Calculations on CsCdGaBr₄ in P2₁/m, No. 11 with r2SCAN+rVV10 yield a heat of formation of -1.2 eV atom⁻¹.
Calculations on K2CeSb2S6 in C2/m with r2SCAN+rVV10 yield a heat of formation of -1.1 eV atom⁻¹.
Calculations on Sc₂MgIn in Fm3̄m, No. 225 with DFT (r2SCAN) yield a heat of formation of -0.4 eV atom⁻¹.
With DFT (r2SCAN), we obtain for SrBeGe₂O₆ in C2/c, No. 15 a heat of formation of -2.4 eV atom⁻¹.
Calculations on TiTa₂Sn in Cmcm, No. 63 with DFT (r2SCAN) yield a heat of formation of -0.2 eV atom⁻¹.
With r2SCAN+rVV10, we obtain for LaSe₂I₂ in P1̄, No. 2 a heat of formation of -1.3 eV atom⁻¹.
With DFT (r2SCAN), we obtain for NbRu₂Ir in P4/mmm, No. 123 a heat of formation of -0.4 eV atom⁻¹.
With r2SCAN+rVV10, we obtain for Y₆MnBi₂ in P6̄2m, No. 189 a heat of formation of -0.6 eV atom⁻¹.